DFT results

At the PET-OMat-S (machine-learned potential) level, Fe6CoNi (Amm2) (remark: without LO-TO splitting) shows a top zone-centre optical mode of 296 cm^-1.

According to MACE-MPA-0 (machine-learned potential), TaW (Cmmm, orthorhombic) (uniaxial strain ∥ [010]: -3%) (remark: without LO-TO splitting) has a top zone-centre optical mode of 184 cm^-1.